interstitial O near the interface of SiO2 on the polar faces of 4H-SiC (model 3), 0.3 Å into the 4H-SiC from interface 1, the Si face, (0001), of 4H-SiC against SiO2, bonded to 2 Si at charge 0, bonded to 2 Si at charge -2 / r2SCAN meta-GGA (remark: one site in one model; a metastable level in HSE06; its depth differs with its charge; the same calculation in HSE06 missed its lab check) / (-1/-2) charge transition level above the VBM of 4H-SiC 0.81 eV